We ran DFT (r2SCAN) on Al8C2S5O3 (P1) (remark: doubtful: the cell and its end members may not have kept one structure) and found that its mixing energy relative to Al₄CO₄ and Al₄CS₄ in the Cmc21 structure is 81.30 meV/atom.

We ran AM05 on Al₈C₂O₅S₃ (P1) (remark: doubtful: it includes the strain energy of another functional's geometry) and found that its mixing energy relative to Al₄CO₄ and Al₄CS₄ in the Cmc21 structure is 80.64 meV/atom.